According to r²SCAN+rVV10, RuO4 adsorbed on Ge(100)-(2×1), with one OH and one H on each dimer, and every OH on the same side of the row (coverage 0.78 per nm², intact) (remark: the gap nearly closes, so it's sensitive to the cell and method; at best metastable, as a reacted form is lower in r2SCAN+rVV10) has a shortest adsorbate–surface Ru–O distance of 2.79 Å, a smallest H-acceptor separation among surface-donated O-H···O hydrogen bonds of 1.91 Å and a largest change in Ru–O bond distance upon adsorption of 0.031 Å.